| Formula | Space group | Case | Method | Remark | Result |
|---|---|---|---|---|---|
| bare NiAl(110) | - | surface Al atom (bonded to 6 Ni and 4 Al, and to Cl of the adsorbate; 0.1 Å above the adsorbate-free surface's top heavy atom; one of 2 alike) beside reacted SiCl4 (split into Cl3Si (on Al and Ni) and Cl (on Al and Ni)), coverage 1.08 per nm² | RPBE ΔSCF on r2SCAN+rVV10 geometries | its lab check passed, but had no case like this; other products may be lower | Al 2p3/2 CLS relative to the substrate component 0.38 eV |
| amorphous Si3N4 surface with 4.3 NH2 nm⁻² and 4.3 NH nm⁻² | - | isopropoxodimethylaluminium adsorbed, cell footprint 1.16 nm² | transition-state theory on rev-vdW-DF2//r2SCAN+rVV10 | not checked against measurements; one patch of a glass that a learned potential made; the slab has a lower form | molecular desorption activation energy from the local Arrhenius slope at 250 °C 1.65 eV; log10 k_des (k_des in s⁻¹) for desorption of the intact molecule at 150 °C 0.7; log10 k_des (k_des in s⁻¹) for desorption of the intact molecule at 250 °C 4.5; log10 k_des (k_des in s⁻¹) for desorption of the intact molecule at 350 °C 7.0; log10 k_des (k_des in s⁻¹) for desorption of the intact molecule at 450 °C 8.8 |
| monoclinic hafnium dioxide | P21/c | lanthanum substitutional on hafnium, charge +1, spin 1, about C1 symmetry, nucleus: Hf with 7 O at 2.02 to 2.29 Å, 3.92 Å from the atom with the most spin | DD-PBE0 on HSE06 geometries | a lower, rearranged state exists; the isotropic part lacks core polarization | ¹⁷⁷Hf isotropic hyperfine parameter a_iso 2.60 MHz; ¹⁷⁷Hf anisotropic hyperfine parameter b (A∥ = a + 2b) 1.75 MHz |
| gas-phase electron-impact dissociative ionization WBr2 + e⁻ → Br⁺ + WBr + 2e⁻ | - | - | ωB97M-V//ωB97X-D3(BJ) | not checked against measurements | thermodynamic energy threshold E_thr at 0 K 15.56 eV |
| complexation reaction [Bi(H2O)8]³⁺ + C2O4²⁻ = [Bi(C2O4)(H2O)6]⁺ + 2 H2O in water | - | ligand, in any protonation state: oxalate | PBE0-D3(BJ)/SMD//B3LYP-D4 with 12 explicit outer waters | the same calculation in ωB97M-V/SMD missed its lab check; the method's mean absolute error on like measurements is 2.2 log units | common logarithm of the equilibrium binding constant at 25 °C 13.6 |
| orthorhombic antipolar HfO2 (space group No. 61, Pbca) containing samarium on 6.25% of its cation sites and charge-balancing oxygen vacancies on 1.56% of its O sites | - | zero external stress, random alloy modelled by one Hf30Sm2O63 SQS | HSE06 on r2SCAN+rVV10 geometries | not checked against measurements; 4f levels left out | offset of the highest occupied level from that of the polar Pca2_1 phase, aligned at the anions -0.11 eV; anion-aligned conduction band edge, with the polar Pca21 phase's conduction band edge as zero 0.60 eV |
| Si(111) whose top-layer Si atoms each carry one H | - | etch step (*Si)SiHF2 + HF(g) + H2O(g) → *SiH + H2O(g) + SiHF3(g) (HF breaking the last Si-Si back bond, with H2O as the proton's relay), simulation cell with a 1.15 nm² cross-section parallel to the surface | ωB97M-V//r2SCAN+rVV10 with a CCSD(T) cluster correction | not checked against measurements | pre-reaction coadsorption energy of both molecules, negative when bound -0.77 eV; ΔE_rxn (separated reactants → separated products) -1.46 eV; ΔE_rxn (separated reactants → adsorbed products, before desorption) -1.80 eV; combined desorption energy of the two gas-phase products 0.34 eV |
| two-atom system of uncharged Zn and Lu in free space | - | lowest-energy state found, zero impact parameter, as a function of c.m. collision energy | scalar-relativistic ωB97M-V | not checked against measurements | classical turning point at 1000 eV 0.650 angstrom; classical turning point at 3000 eV 0.4745 angstrom |
| coherent Al film on TiN(111) whose next N plane is entirely O | - | 2 ML | r2SCAN+rVV10 | an idealized termination | work function 4.07 eV; shortest interfacial bond length to substrate O 1.82 angstrom; net atomic charge from Bader analysis, per first-layer atom 0.48 e; top-layer spin magnetic moment per atom (Hirshfeld, absolute value) 0.00 Bohr magnetons |
| aqueous-phase Si–O bond scission in the SiO2 model cluster SiF3-OSiH3 by H2O with the assistance of F⁻ | - | explicit solvation by 3 further H2O, 1 mol dm⁻³ etchant, by an associative mechanism | r2SCAN-D4/SMD//B3LYP-D4 | this method missed its lab check | maximum Gibbs energy rise from the reactants or any minimum to a later transition state at 25 °C 54.7 kJ/mol; lg(k/s⁻¹) per bond from Eyring theory at 25 °C and c(etchant) = 1 mol/L 3.2 |
| a-InGaZnO4 (low density, 5.53 g/cc) | - | Ga atom (bonded to 4 O; 3.99 Å from the defect) at an O vacancy holding two H (charge +2; as one H on metal and a hydroxyl; the missing O was bonded to 2 In, 1 Ga and 1 Zn; nearest metals Ga at 1.7 Å, Zn at 2.0 Å, In at 2.6 Å, In at 2.9 Å and Ga at 3.1 Å) | HSE06 on r2SCAN geometries | such values missed their lab check; a learned potential made the glass | C_Q(⁷¹Ga) -18.9 MHz |
| sinoite (disilicon dinitride oxide) | - | hydrogen–oxygen defect pair (H(i)–O(N)), in the q = 0 charge state | r²SCAN | - | Q_Si (Bader, single atom at r = 0.7 Å from the defect centre) 3.02 e; Q_O (Bader, single atom at r = 1.3 Å from the defect centre) -1.63 e; Q_N (Bader, single atom at r = 1.8 Å from the defect centre) -2.31 e; Q_N (Bader, single atom at r = 1.9 Å from the defect centre) -2.30 e; Q_O (Bader, single atom at r = 2.1 Å from the defect centre) -1.62 e; Q_Si (Bader, single atom at r = 3.0 Å from the defect centre) 3.16 e |
| Si32C16O48H32 supercell representing OSG (SiCOH) with one CH2 bridge per three oxygen bridges | - | reaction Si-C + NH3 → Si-NH2 + H-C of one molecule with one Si-C bond, at one 1.84 Å bond picked for a low product, with the attacked Si bonded to 3 O and 1 C, and the leaving C to 2 H and 2 Si at angles of 106°, 111° and 117° to the bond, at the transition state | r2SCAN+rVV10 | the glass is a bond-switching model | net atomic charge on the attacked Si (Bader) 3.18 e; Bader charge of the leaving carbon -1.20 e; q_Bader(N of the molecule) -1.51 e; AIM charge on the hydrogen atom being transferred 0.51 e |
| α-quartz silicon dioxide | P3221 | hydrogen–tin defect pair (H(i)–Sn(Si)), in the q = +1 charge state | r²SCAN | such values missed their lab check | O 1s XPS binding energy shift from the pristine host (initial-state approximation, one atom 1.0 Å away from the defect center) 3.27 eV; O 1s XPS binding energy shift from the pristine host (initial-state approximation, one atom 2.0 Å away from the defect center) 1.30 eV; O 1s XPS binding energy shift from the pristine host (initial-state approximation, one atom 2.7 Å away from the defect center) 1.29 eV; O 1s XPS binding energy shift from the pristine host (initial-state approximation, one atom 2.8 Å away from the defect center) 1.27 eV; O 1s XPS binding energy shift from the pristine host (initial-state approximation, one atom 3.0 Å away from the defect center) 1.26 eV; O 1s XPS binding energy shift from the pristine host (initial-state approximation, one atom 3.2 Å away from the defect center) 1.14 eV |
| Zn(C2H5)(acac)(ads) on Ru(0001) | - | acac: acetylacetonate | rev-vdW-DF2 | - | max. C-H bond length (adsorbate) 1.17 angstrom; max. Zn-O bond length (adsorbate) 2.12 angstrom; d_C–O of the adsorbed species 1.33 angstrom |
| polar orthorhombic (Pca21) ZrO2 with Ge on 6.25% of the cation sites | - | biaxially strained (-2%) (001) film, single Zr30Ge2O64 SQS, coherent polarization reversal through the tetragonal structure | HSE06 on r2SCAN+rVV10 geometries | not checked against measurements | polarisation switching barrier 23.9 meV per formula unit |
| gas-phase dissociative electron attachment e⁻ + Mo(NtBu)2(NMe2)2 → Mo(NtBu)2(NMe2) + NMe2⁻ | - | - | r2SCAN-D4//ωB97X-D3(BJ) | not checked against measurements | thermodynamic energy threshold E_thr at 0 K 2.66 eV |
| the aqueous cleavage of the Si-F bond of Si(SiH3)3-F (a cluster model of silicon after a halogen's etch) by OH⁻ | - | 1 further explicit water, etchant at 1 mol/L, associative path | ωB97M-V/C-PCM//B3LYP-D4 | this method missed its lab check; with so few waters the separated reactants lie too high, so the etchant seems too reactive | ΔG of the reactant complex vs. separated reactants (25 °C) 31.8 kJ/mol; ΔG(separated reactants → intermediate adduct) at 25 °C -57.8 kJ/mol; Gibbs energy at 25 °C of the second transition state, where the silicon–fluorine bond breaks, referenced to infinitely separated reactants -54.2 kJ/mol; Gibbs free energy of the product complex relative to the separated reactants at 25 °C -66.9 kJ/mol |
| Al2SiO5 glass | - | one H2 molecule, transition state, bottleneck of one cell, ring atoms: 3 Al, 3 Si and 6 O, center to nearest atom of unperturbed glass: 1.74 Å, shortest contact: 2.06 Å for H–O | r2SCAN+rVV10 | a learned potential made the glass | largest harmonic wavenumber of the guest species with the host immobilized 4390 1/cm; 2nd highest harmonic frequency from the guest-only partial Hessian 960 1/cm; 3rd highest harmonic eigenfrequency of the guest with the glass immobilised 790 1/cm; ω_harm of the guest (4th highest mode, fixed host) 630 1/cm; ω_harm of the guest (5th highest mode, fixed host) 230 1/cm |
| rutile TiO2 with 2 Gd for Ti and 1 O vacancy in 16 formula units | - | lowest arrangement found, stress-free, space group P1 | LDA | not checked against measurements; the rutile cell is partly reconstructed; the rutile cell can't hold a distortion that may lower it; 4f levels left out | calculated Eg 2.1 eV |
| gas-phase dissociative ionization e⁻ + BH2(NMe3) → BH(NMe3)⁺ + H + 2 e⁻ | - | - | ωB97M-V//ωB97X-D3(BJ) | not checked against measurements | thermodynamic energy threshold E_thr at 0 K 9.77 eV |
| CH3OH* on F-precovered Mo(110), 7.1 F nm⁻² | - | 1.12 nm² of surface per periodic cell | RPBE//rev-vdW-DF2 | the same calculation in rev-vdW-DF2 missed its lab check on clean surfaces | adsorption energy E_ads (negative = bound) -0.11 eV; coverage-induced change in adsorption energy from the clean surface (positive if weaker) 0.16 eV |
| dihafnium silicide (Hf2Si) | I4/mcm | ideal stoichiometry | r2SCAN + transition-state theory with r2SCAN vibrations | this method missed its lab check on diffusion in compounds; a lower path may exist | Ea of Si net-transport diffusivity (not tracer) at 300 °C, ⊥ c 6.31 eV; lg(D⊥c/(cm²/s)) of Si, net-transport non-tracer diffusivity, T = 100 °C -84.6; lg(D⊥c/(cm²/s)) of Si, net-transport non-tracer diffusivity, T = 300 °C -54.8; lg(D⊥c/(cm²/s)) of Si, net-transport non-tracer diffusivity, T = 400 °C -46.6; frequency factor D0 for net silicon transport perpendicular to the c axis (not tracer diffusion) 5 cm²/s; activation volume for net-transport (non-tracer) diffusion of Si in the basal plane 0.62 atomic volumes |
| 4H-carborundum | - | phosphorus–fluorine defect pair (P(Si)–F(C)), 4H polytype, charge +1, spin 1/2, on the hexagonal site of Si and the quasi-cubic site of C, about C1 symmetry, nucleus: C with 4 Si at 1.88 to 1.89 Å, 1.88 Å from the atom with the most spin | r2SCAN on HSE06 geometries | in a test radical the isotropic part was over 25% off the all-electron value | ¹³C Fermi contact term a 11.7 MHz; dipolar part of the ¹³C hyperfine interaction, (A∥ − A_iso)/2 3.30 MHz |